| Formula | Symmetry | System | Method | Remark | Result |
|---|---|---|---|---|---|
| reaction Al(dmap)* → Al* + dmap* on Al/Cu-terminated η2-CuAl(001) (axes b < c < a) | - | dmap: 1-dimethylamino-2-propoxide | harmonic transition-state theory on optB88-vdW//rev-vdW-DF2 | the same calculation in rev-vdW-DF2 missed its lab check on barriers; DFT didn't follow the whole path | log10(kf/s⁻¹) at 200 °C 0.4; log10(kf/s⁻¹) at 300 °C 2.6; log10(kf/s⁻¹) at 400 °C 4.2; lg(k_rev/s⁻¹) at 300 °C, site-normalised, unit coverages 4.1 |
| a free-standing (110) film of 6 cation layers cut from rutile (P42/mnm) TiO2 | - | 2×1 cell, bare, doped with 1 Mg for Ti and 1 O vacancy per 38 Å² cell, dopants in the outermost cation layer | r2SCAN+rVV10 | not checked against measurements | ⟨ECoN⟩ of Mg 5.0; mean distance from Mg to its bonded neighbours 2.084 angstrom; mean QTAIM charge of Mg 1.70 e; minimum distance r_min from Mg to the O vacancy site 4.56 angstrom; average change in host bond vectors far from the dopant sites 0.03 angstrom |
| amorphous Ga-Zn mixed oxide with a molar Ga-to-Zn ratio of 1:1 | - | O atom (bonded to 2 Ga and 1 Zn; 3.99 Å from the defect) at interstitial H (charge +1; as a hydroxyl; nearest metals Ga at 2.3 Å, Ga at 2.3 Å, Zn at 2.4 Å, Ga at 2.7 Å and Zn at 3.0 Å) | HSE06 on r2SCAN geometries | such values missed their lab check; a learned potential made the glass; includes a lasting rearrangement of the glass | ¹⁷O NMR quadrupolar coupling parameter C_Q 4.58 MHz |
| initially bare monoclinic WO₃ (001) surface after exchanging 1.8 O nm⁻² for 2 F apiece | - | removal of one surface atom as WO2F2(g), 1.08 nm² cell | RPBE//r2SCAN+rVV10 | not checked against measurements; an upper bound | energy cost of removal at the easiest site found, with any ligands abstracted from the surface 0.74 eV |
| cubic Y₂O₃ | - | defect pair of germanium substituting for yttrium and the oxygen self-interstitial, charge 0, spin 1/2, on the Y site with 6 O at a mean 2.28 Å, about C1 symmetry, nucleus: Y with 7 O at 2.18 to 2.61 Å, 2.18 Å from the atom with the most spin | PBEsol on HSE06 geometries | this charge is never the stable one; the isotropic part lacks core polarization | isotropic hyperfine constant a of yttrium-89 1.74 MHz; Y-89 axial HFCC b (A∥ = a_iso + 2b) -0.47 MHz |
| Ge on Si's site near the interface of SiO2 on Si0.75Ge0.25(001) strained to Si | - | 2.2 Å into the amorphous SiO2 from interface 1, at a site bonded to 4 O | HISS | one site in one model; shallow levels aren't counted | thermodynamically stable charge state for all Fermi levels in the Si₀.₇₅Ge₀.₂₅ gap 0.00 e |
| amorphous In-Ga oxide (In:Ga = 2:1) | - | O atom (bonded to 5 In; 3.02 Å from the defect) at interstitial H (charge -1; as a hydroxyl; nearest metals Ga at 2.6 Å, In at 2.7 Å, In at 2.7 Å, In at 2.8 Å and Ga at 3.0 Å) | LAK on r2SCAN geometries | such values missed their lab check; a learned potential made the glass; it may ionize in a larger cell; metals trap two of the electrons, and in HSE06 such forms are almost never as stable as charge +1 | ¹⁷O NMR quadrupolar coupling parameter C_Q 1.96 MHz |
| wurtzite AlN | P63mc | Ag on Al's site, charge +1, 3 unpaired electrons, no free-carrier scattering, 1e20 defects/cm³, averaged over directions | PBEsol (partly with r2SCAN force constants) + T-matrix and Boltzmann transport | the same calculation in r2SCAN missed its lab check on dopants that give free carriers; the defect's scattering is probably a little low; leaves out scattering by the defect's spin or reorientation; from a small supercell, whose images affect the defect strongly | κL (300 K, defect IFC perturbation only) 160 W/(m·K) |
| Si dangling bond (backed by two Si and one O) with added F near the interface of Al-doped HfO2/SiO2 on Si(001) | - | 0.6 Å into the Si from interface 1, the upper (001) face of Si against SiO2 | r²SCAN | one site in one model; the site was built around H, so may be tight; a lower structure may be missing; not checked against measurements | reaction energy ΔE for passivation with a reservoir of F₂ molecules (Fermi level in the middle of the silicon band gap, negative when exothermic) -5.42 eV; defect passivation energy with HF as the reactant and 1/2 H₂ as the byproduct (Fermi energy at the center of the silicon bandgap, negative if exothermic) -2.60 eV |
| parallel bilayer of CdI2-type ZnBr2 on SnSe2 midway between AbC AbC and AbC BcA stacking | - | sites lettered from the bottom, anions in capitals, strained to a common lattice | LDA | not checked against measurements | relative stacking energy (AbC AbC taken as zero) 17.75 meV per unit cell; spacing of the atomic planes bounding the van der Waals gap 3.205 angstrom; out-of-plane potential difference (top minus bottom, in vacuum) 116.0 mV |
| bare 4H-SiC(11-20) | - | C atom (bonded to H and 2 C, and to C of the surface) of intact adsorbed aniline, coverage 0.93 per nm² | r2SCAN on r2SCAN+rVV10 geometries | - | initial-state Bader charge of C (no core hole) 0.06 e; Bader charge on C in the core-hole state, including the charge of the hole -0.86 e; adsorbate's uptake of Bader electrons in response to core ionisation (overstates the charge transfer) 0.70 |
| oxygen vacancy with an added fluorine atom near the interface of orthorhombic Hf₀.₅Zr₀.₅O₂(100) deposited on amorphous SiO₂ | - | 1.9 Å into the amorphous SiO2 from interface 1 | HISS | one site in one model; shallow levels aren't counted | stable charge q for EF at the VBM of orthorhombic Hf₀.₅Zr₀.₅O₂ 1 e; favored charge state at EF = EC of orthorhombic Hf₀.₅Zr₀.₅O₂ -1 e |
| corundum (Al₂O₃) | - | carbon substituting for aluminum, net spin 1 μB at charge 0 and 0 μB at charge -1 | DD-r2SCAN | it has rearranged away from the named sites; such values missed their lab check | vertical emission energy for radiative capture of an electron by the defect in charge state 0 1.08 eV; vertical electron photoionization energy of the defect in charge state -1 6.86 eV; vertical emission energy for radiative hole capture at charge state -1 3.29 eV; vertical photoionisation energy for hole release from charge state 0 9.07 eV |
| gaseous Fe(CO)3(py) | - | name: tricarbonyl(pyridine)iron | PBE0-D3(BJ)//ωB97X-D3(BJ) | not checked against measurements; a ground state's spin is unsure | adiabatic ionization energy (AIE) 6.22 eV |
| amorphous In-Zn mixed oxide with a molar In-to-Zn ratio of 2:1 | - | O atom (bonded to 3 In and 1 Zn at 1.98 to 2.30 Å) (the higher in coupling of 2 such), defect-free, quenched sample 6 | r²SCAN | such values missed their lab check; a learned potential made the glass | ¹⁷O NMR quadrupolar coupling parameter C_Q 2.03 MHz; electric field gradient asymmetry parameter 0.80 |
| pristine Pt(111) | - | one impact of a neutral 4 eV Xe atom, incident at 45° from the normal, on a line that passes 1.61 Å from Pt at the top and 0.84 Å from Pt at the top, slab at 0 K | r2SCAN molecular dynamics | one trajectory, not a mean | exit energy of the reflected Xe 2.72 eV; fraction of incident energy retained by the reflected Xe 68.1 %; angle of reflection θr of Xe relative to the normal 63 degrees; deflection angle of the reflected Xe from its incoming direction 72 degrees |
| ordered In₀.₁₂₅Al₀.₈₇₅N | Cm | antimony substituting for aluminum, an ordered alloy, on the 2a site with 4 N neighbours at a mean 1.91 Å | HSE06 | a charge may not be stable | lowest stable charge state -1 e |
| Al3 Ni5 | Cmmm | defect pair of an oxygen interstitial and a missing nickel atom, vacancy on the 2a Ni site, with the a axis shorter than b | RPBE + defect scattering theory | not checked against measurements | Δρ0,avg/c in the dilute limit 29.9 μΩ cm per at.% |
| gaseous WO2H2 | - | name: dihydridodioxotungsten | binary-encounter-Bethe (BEB) theory on Hartree-Fock orbitals with an ωB97M-V threshold | not checked against measurements | total cross section for ionization by electron impact at 12 eV 0.00776 Å² |
| CH₃CH(CH₃)NH₂(ads) → CH₃CH(CH₃)NH(ads) + H(ads) on Al-terminated Ni₂Al₃(10-11) | - | - | harmonic transition-state theory on optB88-vdW//rev-vdW-DF2 | the same calculation in rev-vdW-DF2 missed its lab check on barriers | log10(kf/s⁻¹) at 200 °C 7.1; log10(kf/s⁻¹) at 300 °C 8.2; log10(kf/s⁻¹) at 400 °C 9.0; lg(k_rev/s⁻¹) at 300 °C, site-normalised, unit coverages -2.0; base-10 logarithm of the reactive sticking coefficient at 300 °C 0.0 |
| layered hexagonal (held flat) GaN with Ca on 4.17% of the cation sites and Ge on 4.17% of the cation sites | - | stress-free, one quasi-random Ga44Ca2Ge2N48 cell | r2SCAN+rVV10 | - | average AIM (Bader) charge of Ga 1.70 e; average AIM (Bader) charge of Ca 1.42 e; average AIM (Bader) charge of Ge 2.10 e; average AIM (Bader) charge of N -1.70 e |
| 3R-MoS₂ | R3m | silicon substituting for sulfur, on the 3a site with 3 Mo neighbours at a mean 2.40 Å | DD-RSH-CAM | a lower state may be missing | Ec − ε(-1/-2) 0.34 eV |
| the gas-phase protolysis W(CH3)6 + HCl → W(CH3)5Cl + CH4 | - | - | CCSD(T)//ωB97X-D3(BJ) | the same calculation in ωB97M-V missed its lab check on transition metals' reaction enthalpies | reaction enthalpy ΔHr (298 K) -153.2 kJ mol⁻¹ |
| InAlP2 (P-4m2) with Sn on 6.25% of the Al sites (6.8×10²⁰ cm⁻³) | - | ordered alloy, periodic array of neutral dopants, at the undoped r2SCAN lattice, no spin-orbit coupling | r²SCAN | not checked against measurements; its carriers are neither clearly free nor bound | percentage contribution of tin to the conduction band minimum (CBM) 3.5 %; exchange splitting of the conduction band minimum (minority minus majority spin) 0.015 eV |